amorphous SiO2 with a surface OH density of 4.1 nm⁻², band of the bend of OH bonded to Si (mixed with the antisymmetric Si-O stretch of O bonded to two Si; the lower in wavenumber of 2 such; one mode per cell) at the reacting site before the step O-H* + O-SiMe2(NMe2)* → (O)2SiMe2* + HNMe2 (earlier: SiMe2(NMe2)2 binds at O-H and loses NMe2 as HNMe2), cell area 1.5 nm² by r2SCAN+rVV10 (remark: not checked against measurements; one small patch, and a learned potential made the glass) -> infrared intensity (per cell, field normal to the surface) 140 km/mol
SiHI2 adsorbed on Si-terminated Mo3Si(110) precovered with 5.9 I per nm², 1.35 nm² cell by optB88-vdW//rev-vdW-DF2 (remark: the same calculation in rev-vdW-DF2 missed its lab check on clean surfaces; the layer rearranges into a higher form than its reference, and a lower one may exist) -> formation energy (against HI(g), SiH4(g) and H2(g)) -1.02 eV
OH-covered bixbyite Y2O3(111), bridging OH site density 3.1 per nm², reaction O-H* + Ti(NMe2)4 → O-Ti(NMe2)3* + HNMe2 (first ligand exchange), 1.94 nm² surface cell by r2SCAN+rVV10 -> length of the new Ti-O bond in the product 1.71 Å
cleavage of SiH2(NH2)-SiH3 at its Si-Si bond by HF in water, as a cluster model for silicon-rich nitride, associative attack at 1 molar etchant, with 3 more water molecules included explicitly by PBE0-D3(BJ)/SMD//B3LYP-D4 (remark: this method missed its lab check; the change with temperature is unreliable; probably overstates the barrier, as another protonated group would leave first) -> log10 of the Eyring rate per bond in s⁻¹ (80 °C, 1 mol/L of etchant) 0.0
an O vacancy near the interface of GeO2 on Ge(001), 1.9 Å into the amorphous GeO2 from interface 1, total charge +1, reaction: Ge-H-Ge → Ge-Ge + H on a nearby anion by r2SCAN + transition-state theory with a kT/h prefactor (remark: one path at one site in one model; the products have a lower arrangement; not checked against measurements) -> log10 of the zero-point-corrected reverse rate per second (at 125 °C) -14.4, log10 of the zero-point-corrected reverse rate per second (at 400 °C) -3.0
ZrHfO4 (Pc), substitutional yttrium impurity at the zirconium site neighboring a substitutional tantalum impurity at the hafnium site, polar orthorhombic phase, Hf and Zr in alternate (001) planes, charge +1, spin 1/2, about C1 symmetry, nucleus: Zr with 7 O at 1.98 to 2.32 Å, 3.1 Å from the atom with the most spin by PBEsol on HSE06 geometries (remark: a lower, rearranged state exists; the isotropic part is numerically unsure by about 3 MHz; the isotropic part lacks core polarization) -> isotropic ⁹¹Zr hyperfine coupling a 2.66 MHz
wurtzite AlN (P63mc), substitutional sulfur impurity at the nitrogen site neighboring a substitutional lithium impurity at the aluminum site, charge 0, spin 1/2, about Cs symmetry, nucleus: N with 4 Al at 1.89 to 1.90 Å, 2.88 Å from the atom with the most spin by HSE06 -> net p spin on the atom (in its PAW sphere) 0.026 electrons
bare Si(100) slab with p(2×2) dimer buckling, Ru atom (in O4Ru; bonded to 4 O) of reacted RuO4 (inserted into a surface Si-Si bond), surface concentration Γ = 0.85 nm⁻² by r2SCAN ΔSCF on r2SCAN+rVV10 geometries (remark: not checked against measurements; other products may be lower; less sure, as electrons probably drifted into a level that the hole pulls down; about the mean of a spin-split line; less sure for a transition metal in a compound) -> core-level Ru 3d5/2 binding-energy shift (relative to Ru bonded to 4 O in gaseous RuO4) -9.69 eV, final-state (screening) part of the Ru 3d5/2 shift (relative to Ru bonded to 4 O in gaseous RuO4) -3.95 eV